According to r2SCAN+rVV10, CuAsTeSe [Pnma, no. 62] (temperature: 300) has a maximum directional lattice thermal conductivity at 300 K from the Boltzmann transport equation with r2SCAN of 2.75 W/m-K, an isotopically pure average lattice thermal conductivity at 300 K (r2SCAN, BTE) of 1.98 W/m-K, a four-phonon (4ph) share of scattering among the phonons responsible for heat transport at 300 K from the Peierls–Boltzmann equation in r2SCAN of 10.7 %, a phonon mean free path at 50% cumulative lattice thermal conductivity at 300 K (BTE, r2SCAN) of 31.7 nm, a lattice contribution to the thermal conductivity along a at 300 K (Boltzmann transport, r2SCAN functional) of 2.30 W/m-K and a κ_lat,b (300 K, BTE, r2SCAN) of 2.75 W/m-K. According to r2SCAN, Rh5Ga3O12 [R3, no. 146] (temperature: 300) has a maximum directional lattice thermal conductivity at 300 K from the Boltzmann transport equation with r2SCAN of 20.36 W/m-K, an isotopically pure average lattice thermal conductivity at 300 K (r2SCAN, BTE) of 19.69 W/m-K, a four-phonon (4ph) share of scattering among the phonons responsible for heat transport at 300 K from the Peierls–Boltzmann equation in r2SCAN of 3.6 %, a phonon mean free path at 50% cumulative lattice thermal conductivity at 300 K (BTE, r2SCAN) of 121.5 nm, a lattice contribution to the thermal conductivity along a at 300 K (Boltzmann transport, r2SCAN functional) of 20.36 W/m-K and a κ_lat,b (300 K, BTE, r2SCAN) of 20.36 W/m-K.